| Formula | Symmetry | Case | expt. | Theory | Remark | Result |
|---|---|---|---|---|---|---|
| LaPtIn₃ | I4mm, no. 107 | - | - | DFT (r2SCAN) | - | ρ_calc 9.068 g/cm³; mean distance to the closest neighbouring atom 2.822 angstrom; shortest In–X distance (X in the first shell) 2.608 angstrom |
| Y₂Si₂Se₇ | C2/m, no. 12 | - | - | DFT (r2SCAN) | - | ρ_calc 4.183 g/cm³; mean distance to the closest neighbouring atom 2.365 angstrom; lattice parameter along the a axis 9.221 angstrom; unit-cell parameter b 11.25 angstrom; unit cell dimension c 6.154 angstrom; conventional unit cell angle β 101.9 ° |
| CuAl | P2/m, no. 10 | - | CuAl (body-centered orthorhombic): density 5.13 g/cm³ | DFT (r2SCAN) | - | ρ_calc 5.699 g/cm³; mean distance to the closest neighbouring atom 2.545 angstrom; lattice parameter along the a axis 4.342 angstrom; unit-cell parameter b 2.744 angstrom; unit cell dimension c 6.643 angstrom; conventional unit cell angle β 91.04 ° |
| GeSn | Pmma, no. 51 | - | - | DFT (r2SCAN) | - | ρ_calc 5.508 g/cm³; mean distance to the closest neighbouring atom 2.599 angstrom; lattice parameter along the a axis 4.311 angstrom; unit-cell parameter b 4.337 angstrom; unit cell dimension c 6.171 angstrom; mean distance d_avg of the 4 nearest atoms from the Ge site 2.599 angstrom |
| ZB InP | - | +2% biaxial strain in the (110) plane | unstrained InP (F-43m): density 4.79 g/cm³ (300 K) | hybrid DFT (HSE06) | - | ρ_calc 4.585 g/cm³; mean distance to the closest neighbouring atom 2.569 angstrom; shortest P–X distance (X in the first shell) 2.569 angstrom; maximum distance from P to its first-shell neighbors 2.590 angstrom; ε⊥ (normal to the (110) plane) -1.243 % |
| TaRhPt | P6₃/mmc, no. 194 | - | - | DFT (r2SCAN) | - | ρ_calc 17.07 g/cm³; mean distance to the closest neighbouring atom 2.618 angstrom; lattice parameter along the a axis 4.452 angstrom; unit cell dimension c 5.429 angstrom; mean distance d_avg of the 11 nearest atoms from the Ta site 2.780 angstrom |
| MnPb | P2₁3, no. 198 | - | - | DFT (r2SCAN) | - | ρ_calc 9.740 g/cm³; mean distance to the closest neighbouring atom 2.958 angstrom; lattice parameter along the a axis 5.633 angstrom; mean distance d_avg of the 13 nearest atoms from the Pb site 3.236 angstrom |
| Ru₅Ni | P4/mmm, no. 123 | - | - | DFT (r2SCAN) | - | ρ_calc 11.93 g/cm³; mean distance to the closest neighbouring atom 2.618 angstrom; lattice parameter along the a axis 2.660 angstrom; unit cell dimension c 11.10 angstrom; mean distance d_avg of the 12 nearest atoms from the Ru site 2.653 angstrom |
| Ga₅P₄Sb | Cm, no. 8 | - | - | DFT (r2SCAN) | - | ρ_calc 4.537 g/cm³; mean distance to the closest neighbouring atom 2.384 angstrom; lattice parameter along the a axis 13.08 angstrom; unit-cell parameter b 3.950 angstrom; unit cell dimension c 9.671 angstrom; conventional unit cell angle β 119.5 ° |
| MnVF₆ | R3̄, no. 148 | - | - | DFT (r2SCAN) | - | ρ_calc 3.649 g/cm³; mean distance to the closest neighbouring atom 1.891 angstrom; lattice parameter along the a axis 5.041 angstrom; unit cell dimension c 13.64 angstrom; mean distance d_avg of the 6 nearest atoms from the V site 1.870 angstrom |
| Cd3Zn2SeS3Te | Cm | - | - | hybrid DFT (HSE06) | - | ρ_calc 5.040 g/cm³; mean distance to the closest neighbouring atom 2.472 angstrom; lattice parameter along the a axis 21.80 angstrom; unit-cell parameter b 4.147 angstrom; unit cell dimension c 5.827 angstrom; conventional unit cell angle β 105.4 ° |
| AsSO3F | P21/m | - | - | DFT-PBEsol | - | ρ_calc 2.895 g/cm³; mean distance to the closest neighbouring atom 1.624 angstrom; lattice parameter along the a axis 4.628 angstrom; unit-cell parameter b 6.553 angstrom; unit cell dimension c 6.589 angstrom; conventional unit cell angle β 92.86 ° |
| KBiTe₂ | R3m, no. 160 | - | - | DFT (r2SCAN) | - | ρ_calc 5.572 g/cm³; mean distance to the closest neighbouring atom 3.263 angstrom; lattice parameter along the a axis 4.544 angstrom; unit cell dimension c 25.16 angstrom; mean distance d_avg of the 6 nearest atoms from the K site 3.568 angstrom |
| SiGeO₄ | P1, no. 1 | - | - | DFT (r2SCAN) | - | ρ_calc 3.509 g/cm³; mean distance to the closest neighbouring atom 1.652 angstrom; lattice parameter along the a axis 4.901 angstrom; unit-cell parameter b 7.392 angstrom; unit cell dimension c 7.434 angstrom; average nearest-neighbor distance around Si (CN = 4) 1.622 angstrom |
| K₂HgSe | Fm3̄m, no. 225 | - | - | hybrid DFT (HSE06) | - | ρ_calc 4.586 g/cm³; mean distance to the closest neighbouring atom 3.478 angstrom; lattice parameter along the a axis 8.032 angstrom; mean distance d_avg of the 8 nearest atoms from the K site 3.478 angstrom |
| Ni₃PdTl₈ | Pm3̄m, no. 221 | - | - | DFT (r2SCAN) | - | ρ_calc 11.82 g/cm³; mean distance to the closest neighbouring atom 2.786 angstrom; lattice parameter along the a axis 6.458 angstrom; mean distance d_avg of the 10 nearest atoms from the Tl site 3.056 angstrom |
| BaAuZn₂ | R3m, no. 160 | - | - | DFT (r2SCAN) | - | ρ_calc 7.636 g/cm³; mean distance to the closest neighbouring atom 2.797 angstrom; lattice parameter along the a axis 4.500 angstrom; unit cell dimension c 17.30 angstrom; mean distance d_avg of the 6 nearest atoms from the Au site 2.683 angstrom |
| Ta₄GeSi₇ | P4mm, no. 99 | - | - | DFT (r2SCAN) | - | ρ_calc 9.352 g/cm³; mean distance to the closest neighbouring atom 2.681 angstrom; lattice parameter along the a axis 4.637 angstrom; unit cell dimension c 8.199 angstrom; mean distance d_avg of the 10 nearest atoms from the Ta site 2.702 angstrom |
| MgZnCdSe₂Te | Cm, no. 8 | - | - | hybrid DFT (HSE06) | - | ρ_calc 4.780 g/cm³; mean distance to the closest neighbouring atom 2.575 angstrom; lattice parameter along the a axis 22.41 angstrom; unit-cell parameter b 4.289 angstrom; unit cell dimension c 7.464 angstrom; conventional unit cell angle β 109.2 ° |
| SnTaNbS₅O | Cm, no. 8 | - | - | DFT (r2SCAN) | - | ρ_calc 4.662 g/cm³; mean distance to the closest neighbouring atom 2.261 angstrom; lattice parameter along the a axis 13.42 angstrom; unit-cell parameter b 3.838 angstrom; unit cell dimension c 9.255 angstrom; conventional unit cell angle β 121.8 ° |
| HfTiS₆ | Pm, no. 6 | - | - | r2SCAN+D3(BJ) | - | ρ_calc 4.471 g/cm³; mean distance to the closest neighbouring atom 2.287 angstrom; lattice parameter along the a axis 5.044 angstrom; unit-cell parameter b 3.502 angstrom; unit cell dimension c 8.876 angstrom; conventional unit cell angle β 97.30 ° |
| Fr2LaInI6 | Fm-3m | - | - | DFT (r2SCAN) | - | ρ_calc 4.475 g/cm³; mean distance to the closest neighbouring atom 3.454 angstrom; lattice parameter along the a axis 12.94 angstrom; mean distance d_avg of the 6 nearest atoms from the La site 3.151 angstrom |
| CaMgAgY | F4̄3m, no. 216 | - | - | DFT-PBEsol | - | ρ_calc 4.292 g/cm³; mean distance to the closest neighbouring atom 3.202 angstrom; lattice parameter along the a axis 7.394 angstrom; mean distance d_avg of the 8 nearest atoms from the Y site 3.202 angstrom |
| RhCu₂Al | F4̄3m, no. 216 | - | - | DFT (r2SCAN) | - | ρ_calc 8.479 g/cm³; mean distance to the closest neighbouring atom 2.538 angstrom; lattice parameter along the a axis 5.861 angstrom; mean distance d_avg of the 8 nearest atoms from the Rh site 2.538 angstrom |
| Ba4Cd2Sb3P | Cm | - | - | DFT (r2SCAN) | - | ρ_calc 5.328 g/cm³; mean distance to the closest neighbouring atom 3.037 angstrom; lattice parameter along the a axis 15.69 angstrom; unit-cell parameter b 7.018 angstrom; unit cell dimension c 7.375 angstrom; conventional unit cell angle β 116.1 ° |
| Y₂TaNbSe₈ | C2, no. 5 | - | - | DFT (r2SCAN) | - | ρ_calc 6.011 g/cm³; mean distance to the closest neighbouring atom 2.571 angstrom; lattice parameter along the a axis 8.180 angstrom; unit-cell parameter b 14.17 angstrom; unit cell dimension c 6.426 angstrom; conventional unit cell angle β 126.5 ° |
| W₅Nb₃ | P4̄m2, no. 115 | - | - | DFT (r2SCAN) | - | ρ_calc 14.66 g/cm³; mean distance to the closest neighbouring atom 2.640 angstrom; lattice parameter along the a axis 5.143 angstrom; unit cell dimension c 5.128 angstrom; first-shell ⟨d⟩ at the Nb site 2.914 angstrom |
| LaRuRh | Imma, no. 74 | - | - | DFT (r2SCAN) | - | ρ_calc 10.06 g/cm³; mean distance to the closest neighbouring atom 2.750 angstrom; lattice parameter along the a axis 4.933 angstrom; unit-cell parameter b 5.566 angstrom; unit cell dimension c 8.249 angstrom; mean distance d_avg of the 6 nearest atoms from the Ru site 2.673 angstrom |
| Zn6Se2Te3S | C2 | - | - | DFT-PBEsol | - | ρ_calc 6.538 g/cm³; mean distance to the closest neighbouring atom 2.587 angstrom; lattice parameter along the a axis 6.658 angstrom; unit-cell parameter b 11.82 angstrom; unit cell dimension c 6.645 angstrom; conventional unit cell angle β 110.4 ° |
| BaB2SiS6 | P1 | - | - | hybrid DFT (HSE06) | - | ρ_calc 3.263 g/cm³; mean distance to the closest neighbouring atom 2.082 angstrom; lattice parameter along the a axis 5.785 angstrom; unit-cell parameter b 5.921 angstrom; unit cell dimension c 6.000 angstrom; mean distance d_avg of the 2 nearest atoms from the S site 2.002 angstrom |
| MnSnF₆ | Fm3̄m, no. 225 | - | MnSnF6 (LiSbF6 type, R-3): density 3.99 g/cm³ (from X-ray cell) | hybrid DFT (HSE06) | not the ground state | ρ_calc 3.519 g/cm³; mean distance to the closest neighbouring atom 1.986 angstrom; lattice parameter along the a axis 8.158 angstrom; mean distance d_avg of the 6 nearest atoms from the Sn site 1.968 angstrom |
| LaMg | Cmcm | - | - | DFT (r2SCAN) | - | ρ_calc 4.240 g/cm³; mean distance to the closest neighbouring atom 3.171 angstrom; lattice parameter along the a axis 5.887 angstrom; unit-cell parameter b 12.22 angstrom; unit cell dimension c 3.555 angstrom; mean distance d_avg of the 2 nearest atoms from the Mg site 2.943 angstrom |